The reaction Ru(PhEt)(Et-chd) → Ru(PhEt)* + Et-chd (Ru(PhEt)(Et-chd) = (1-ethyl-1,4-cyclohexadiene)(ethylbenzene)ruthenium) at a full inhibitor layer of (dimethylamino)trimethylsilane (bound by SiMe3(NMe2) + H* → SiC3H9* + C2H7N; 2.8 per nm²), less one molecule per cell, on a-SiO2 with a surface OH coverage of 4.1 per nm² (supercell area 1.45 nm², p_gas = 10 Pa) was studied in transition-state theory on rev-vdW-DF2//r2SCAN+rVV10 (remark: not checked against measurements; a spectator ligand has slipped on or left its metal; from a constrained structure, not a true saddle; one patch of a glass that a learned potential made; the constraint may raise the top; the slab has a lower form; the top is only rough; with estimated vibrations), where its log10 of the net rate per site in s⁻¹, ignoring competing reactions (150 °C) equals -33.0, its log10 of the net rate per site in s⁻¹, ignoring competing reactions (250 °C) equals -27.1 and its log10 of the net rate per site in s⁻¹, ignoring competing reactions (350 °C) equals -23.1.